## cubic NaLi2Sb (space group Fm-3m)
DFT-PBEsol results
ΔH_f: -0.59 eV per atom

## monoclinic TaMn2S6 (space group C2/m)
optB86b-vdW results
remark: doubtful: it includes the strain energy of another functional's geometry
ΔH_f: -0.88 eV per atom

## trigonal CaAu2Se2 (space group P-3m1)
DFT-r2SCAN results
ΔH_f: -0.75 eV per atom

## tetragonal Nb3Mo2 (space group I4/mmm)
vdW-DF3-opt1 results
ΔH_f: -0.11 eV per atom

## Ag2ZnSiS2Se2 (space group C2)
MACE-MPA-0 (machine-learned potential) results
ΔH_f: -0.42 eV per atom

## tetragonal Sc2MgZn (space group P4/mmm)
AM05 results
ΔH_f: -0.20 eV per atom

## B2 AuMg (space group Pm-3m)
DFT-HSE06 results
ΔH_f: -0.59 eV per atom

## monoclinic Ga3In2N4Sb (space group Cm)
DFT-r2SCAN results
ΔH_f: -0.11 eV per atom